DFT results

Compound, Case, Functional, Remark, Initial-state O 1s core-level binding energy shift relative to the O average in the defect-free film [eV], Initial-state O 1s core-level binding energy shift relative to the same atom in the defect-free structure [eV]
amorphous InGaZnO4 (cooled at 270 K/ps), "O atom (bonded to 2 In, 1 Ga and 1 Zn; 2.62 Å from the defect) at an O vacancy holding one H (charge -1; as H on metal; the missing O was bonded to 2 In and 1 Zn; nearest metals In at 1.9 Å, In at 2.0 Å, In at 2.6 Å, Ga at 3.2 Å and Ga at 3.3 Å)", r2SCAN meta-GGA, "not checked against measurements; a learned potential made the glass; metals trap two of the electrons, and in HSE06 such forms are almost never as stable as charge +1; includes a lasting rearrangement of the glass; without the cell's charged background, about 0.2 eV higher per unit of positive charge; with the core hole its sign may differ", 0.40, 0.47